DFT results

Formula & Space group & System & experiment & Functional & Remark & Result \\
\hline
SnSi4C5 & P3m1 & +1.5% biaxial strain in the (11-20) plane, other dimensions held & - & GFN1-xTB (tight binding) & - & lowest optical phonon frequency at Γ (imaginary shown as negative) 90.01 cm-1 \\
LaOs3Sn2 & P6/mmm & - & - & PBE & - & formation energy 0.19 eV/atom \\
Mg3ZnO4 & Pm-3m, No. 221 & - & - & PBE & - & lattice constant a 4.273 angstrom; calculated density 4.307 g/cm^3; mean distance to the closest neighbouring atom 2.136 angstrom \\
HfWCoSi2 & I-4m2 & - & - & PBEsol & - & lattice constant a 3.726 angstrom; c lattice constant 10.63 angstrom; calculated density 10.74 g/cm^3; mean distance to the closest neighbouring atom 2.446 angstrom; minimum first-shell coordination distance d_min of W 2.404 angstrom; first-shell W bond distance (max.) 2.635 angstrom \\
wurtzite CdSe & P63mc & +2.4% biaxial strain in the (0001) plane, other dimensions held & unstrained CdSe (P63mc): hole mass = 0.6 m_e (density-of-states) & PBE+D3(BJ) & - & directional harmonic mean hole mass ⟨1/m_h*⟩⁻¹ 0.177 m_e; strain-induced change in total energy 10.50 meV atom⁻¹; avg. in-plane stress (+ = tension) 2.470 GPa \\
CsSc3Au2Te6 & C2/m, No. 12 & - & - & LDA & - & minimum first-shell coordination distance d_min of Sc 2.810 angstrom; first-shell Sc bond distance (max.) 2.940 angstrom \\
Cu2InAlTe4 & I-4, No. 82 & +1.2% axial strain in the [110] direction & - & PBEsol & - & mean atomic volume 28.2 Å^3/atom \\
Cd4HgZnS6 & Cm, No. 8 & under 3 GPa pressure & - & PBE & - & mean atomic volume 24.0 Å^3/atom \\
SnPb3Se2Te2 & Pm, No. 6 & - & - & rVV10 & - & lowest optical phonon frequency at Γ (imaginary shown as negative) 23.38 cm-1 \\
TiS2 & I-42d & at 0.5 GPa & TiS2 (C6 (CdI2 type), P-3m1): electron mass = 1.5 m_e (9e+20 carriers per cm³, 298 K, n-type, slightly Ti-rich) & PBEsol & - & electron effective mass m* 1.27 m_e \\
HfWZr2Si4 & Pm, No. 6 & - & - & PBEsol & - & minimum first-shell coordination distance d_min of Hf 2.686 angstrom; first-shell Hf bond distance (max.) 2.851 angstrom \\
WZ GaAs & - & -3% equibiaxial strain in (0001) & - & PBEsol+D3 & - & lowest optical phonon frequency at Γ (imaginary shown as negative) 48.22 cm-1 \\
MnTe & P63/mmc, No. 194 & applied [0001]–[1-100] shear of +0.75% & unstrained MnTe (NiAs type, P63/mmc): smallest direct gap = 1.3 eV (approximate) & rSCAN & doubtful: the gap is so narrow that the bands may be crossed or inverted & computed minimum vertical band gap 0.784 eV \\
Hf2SnSiO8 & I-4m2 & - & - & PBE & - & mean atomic volume 12.1 Å^3/atom \\
Pb3MnNb2O9 & Cm & - & - & r2SCAN & - & net magnetic moment μ 0.33 μB per atom \\
Ti3SiO8 & C2/m, No. 12 & - & - & PBE & - & lattice constant a 9.038 angstrom; cell length b 5.826 angstrom; c lattice constant 4.553 angstrom; calculated density 4.151 g/cm^3; mean distance to the closest neighbouring atom 1.866 angstrom; β (conventional cell) 90.15 ° \\